Computed values

When triclinic C18H16N14O2Zn in #2 is calculated with r2SCAN+rVV10 shifted to the HSE06 gap, the refractive index n (λ → ∞) is 1.87, the clamped-ion dielectric permittivity ε(∞) is 3.49, the refractive index at a wavelength of 589 nm is 1.93, the static electronic birefringence is 0.552, the optical birefringence at 589 nm is 0.651 and the reciprocal dispersive power is 17.
We ran r2SCAN shifted to the HSE06 gap + spin-orbit coupling on trigonal NpAcBaO6 in #163 and found that its refractive index n (λ → ∞) is 1.97, its clamped-ion dielectric permittivity ε(∞) is 3.89, its refractive index at a wavelength of 589 nm is 2.04, its static electronic birefringence is 0.141, its optical birefringence at 589 nm is 0.157 and its reciprocal dispersive power is 17.
When orthorhombic Ca3H5Br in #63 is calculated with r2SCAN shifted to the HSE06 gap, the refractive index n (λ → ∞) is 1.99, the clamped-ion dielectric permittivity ε(∞) is 3.97, the refractive index at a wavelength of 589 nm is 2.07, the static electronic birefringence is 0.020, the optical birefringence at 589 nm is 0.028 and the reciprocal dispersive power is 18.
When Li2AgCaF8 in C2/m is calculated with r2SCAN shifted to the HSE06 gap, the refractive index n (λ → ∞) is 1.80, the clamped-ion dielectric permittivity ε(∞) is 3.23, the refractive index at a wavelength of 589 nm is 2.02, the static electronic birefringence is 0.098, the optical birefringence at 589 nm is 0.223 and the energy at which direct absorption first reaches 1 per micrometre is 2.28 eV.
We ran r2SCAN+rVV10 shifted to the HSE06 gap on TaSe2 in Fmm2 and found that its refractive index n (λ → ∞) is 4.59, its clamped-ion dielectric permittivity ε(∞) is 21.1, its refractive index at a wavelength of 589 nm is 2.86, its static electronic birefringence is 1.946, its optical birefringence at 589 nm is 0.547 and its energy at which direct absorption first reaches 1 per micrometre is 0.59 eV.
When monoclinic Zn2Ca2Sb3 in #12 is calculated with r2SCAN+rVV10 shifted to the HSE06 gap, the refractive index n (λ → ∞) is 3.81, the clamped-ion dielectric permittivity ε(∞) is 14.5, the refractive index at a wavelength of 589 nm is 4.15, the static electronic birefringence is 0.421, the optical birefringence at 589 nm is 0.748 and the energy at which direct absorption first reaches 1 per micrometre is 0.89 eV.
When monoclinic BiTl2AsTe4 in #10 is calculated with r2SCAN+rVV10 shifted to the HSE06 gap, the refractive index n (λ → ∞) is 5.36, the clamped-ion dielectric permittivity ε(∞) is 28.8, the refractive index at a wavelength of 589 nm is 6.29, the static electronic birefringence is 0.089, the optical birefringence at 589 nm is 0.752 and the energy at which direct absorption first reaches 1 per micrometre is 0.81 eV.
When double perovskite NbLaCa2O6 is calculated with r2SCAN shifted to the HSE06 gap, the refractive index n (λ → ∞) is 2.03, the clamped-ion dielectric permittivity ε(∞) is 4.12, the refractive index at a wavelength of 589 nm is 2.08, the static electronic birefringence is 0.037, the optical birefringence at 589 nm is 0.040 and the reciprocal dispersive power is 31.
We ran r2SCAN+rVV10 shifted to the HSE06 gap on triclinic C7H9AuN4S2 in #2 and found that its refractive index n (λ → ∞) is 1.87, its clamped-ion dielectric permittivity ε(∞) is 3.48, its refractive index at a wavelength of 589 nm is 1.93, its static electronic birefringence is 0.273, its optical birefringence at 589 nm is 0.306 and its reciprocal dispersive power is 20.
We ran r2SCAN+rVV10 shifted to the HSE06 gap on C8H6Br2CuN2 in C2/m and found that its refractive index n (λ → ∞) is 2.00, its clamped-ion dielectric permittivity ε(∞) is 3.99, its refractive index at a wavelength of 589 nm is 2.11, its static electronic birefringence is 0.271, its optical birefringence at 589 nm is 0.286 and its energy at which direct absorption first reaches 1 per micrometre is 2.69 eV.
We ran r2SCAN shifted to the HSE06 gap on monoclinic AlGa2LaS6 in #15 and found that its refractive index n (λ → ∞) is 2.33, its clamped-ion dielectric permittivity ε(∞) is 5.44, its refractive index at a wavelength of 589 nm is 2.45, its static electronic birefringence is 0.089, its optical birefringence at 589 nm is 0.099 and its reciprocal dispersive power is 15.
We ran r2SCAN shifted to the HSE06 gap on rhombohedral ReRbF6 in #166 and found that its refractive index n (λ → ∞) is 1.55, its clamped-ion dielectric permittivity ε(∞) is 2.41, its refractive index at a wavelength of 589 nm is 1.46, its static electronic birefringence is 0.026, its optical birefringence at 589 nm is 0.207 and its energy at which direct absorption first reaches 1 per micrometre is 1.97 eV.
We ran r2SCAN shifted to the HSE06 gap + spin-orbit coupling on Cs4Zn2PbGe in Amm2 and found that its refractive index n (λ → ∞) is 3.15, its clamped-ion dielectric permittivity ε(∞) is 9.89, its refractive index at a wavelength of 589 nm is 3.45, its static electronic birefringence is 0.726, its optical birefringence at 589 nm is 0.950 and its energy at which direct absorption first reaches 1 per micrometre is 1.06 eV.
When tetragonal ZnCuRb2F6 in #139 is calculated with r2SCAN shifted to the HSE06 gap, the refractive index n (λ → ∞) is 1.51, the clamped-ion dielectric permittivity ε(∞) is 2.29, the refractive index at a wavelength of 589 nm is 1.53, the static electronic birefringence is 0.043, the optical birefringence at 589 nm is 0.049 and the reciprocal dispersive power is 63.
We ran r2SCAN shifted to the HSE06 gap on NaZnAsO4 in P63 and found that its refractive index n (λ → ∞) is 1.66, its clamped-ion dielectric permittivity ε(∞) is 2.75, its refractive index at a wavelength of 589 nm is 1.68, its static electronic birefringence is 0.027, its optical birefringence at 589 nm is 0.028 and its reciprocal dispersive power is 46.
We ran r2SCAN shifted to the HSE06 gap on Bi2MgInO6 in R3 and found that its refractive index n (λ → ∞) is 2.51, its clamped-ion dielectric permittivity ε(∞) is 6.30, its refractive index at a wavelength of 589 nm is 2.59, its static electronic birefringence is 0.137, its optical birefringence at 589 nm is 0.395 and its energy at which direct absorption first reaches 1 per micrometre is 1.14 eV.
When monoclinic CuTlPS3 in #14 is calculated with r2SCAN shifted to the HSE06 gap + spin-orbit coupling, the refractive index n (λ → ∞) is 2.55, the clamped-ion dielectric permittivity ε(∞) is 6.51, the refractive index at a wavelength of 589 nm is 2.74, the static electronic birefringence is 0.125, the optical birefringence at 589 nm is 0.151 and the energy at which direct absorption first reaches 1 per micrometre is 2.95 eV.
We ran r2SCAN shifted to the HSE06 gap on orthorhombic Ca3SiO in #62 and found that its refractive index n (λ → ∞) is 3.52, its clamped-ion dielectric permittivity ε(∞) is 12.4, its refractive index at a wavelength of 589 nm is 3.30, its static electronic birefringence is 0.010, its optical birefringence at 589 nm is 0.028 and its energy at which direct absorption first reaches 1 per micrometre is 0.62 eV.
We ran r2SCAN+U+rVV10 shifted to the HSE06 gap on monoclinic NiSb2F8·6H2O in #14 and found that its refractive index n (λ → ∞) is 1.56, its clamped-ion dielectric permittivity ε(∞) is 2.44, its refractive index at a wavelength of 589 nm is 1.58, its static electronic birefringence is 0.047, its optical birefringence at 589 nm is 0.051 and its reciprocal dispersive power is 52.
When cubic SiC2N4 in #224 is calculated with r2SCAN shifted to the HSE06 gap, the refractive index n (λ → ∞) is 1.61, the clamped-ion dielectric permittivity ε(∞) is 2.58, the refractive index at a wavelength of 589 nm is 1.64, the reciprocal dispersive power is 24, the energy at which direct absorption first reaches 1 per micrometre is 5.62 eV and the calculated energy difference ΔE (absorption onset minus band gap) is 0.06 eV.
We ran r2SCAN shifted to the HSE06 gap on Mg3Zn3As4 in Cm and found that its refractive index n (λ → ∞) is 3.16, its clamped-ion dielectric permittivity ε(∞) is 9.98, its refractive index at a wavelength of 589 nm is 3.94, its static electronic birefringence is 0.053, its optical birefringence at 589 nm is 0.261 and its energy at which direct absorption first reaches 1 per micrometre is 1.33 eV.
We ran r2SCAN shifted to the HSE06 gap on tetragonal Cu2RaS2 in #139 and found that its refractive index n (λ → ∞) is 2.68, its clamped-ion dielectric permittivity ε(∞) is 7.20, its refractive index at a wavelength of 589 nm is 2.87, its static electronic birefringence is 0.049, its optical birefringence at 589 nm is 0.134 and its energy at which direct absorption first reaches 1 per micrometre is 1.67 eV.
When Ta2Ru3Ge2 in R3m is calculated with r2SCAN shifted to the HSE06 gap, the refractive index n (λ → ∞) is 4.62, the clamped-ion dielectric permittivity ε(∞) is 21.3, the refractive index at a wavelength of 589 nm is 6.46, the static electronic birefringence is 0.098, the optical birefringence at 589 nm is 0.347 and the energy at which direct absorption first reaches 1 per micrometre is 1.80 eV.
When tetragonal Rh5V4Sb5 in #82 is calculated with r2SCAN shifted to the HSE06 gap, the refractive index n (λ → ∞) is 4.58, the clamped-ion dielectric permittivity ε(∞) is 21.0, the refractive index at a wavelength of 589 nm is 5.66, the static electronic birefringence is 0.005, the optical birefringence at 589 nm is 0.348 and the energy at which direct absorption first reaches 1 per micrometre is 1.47 eV.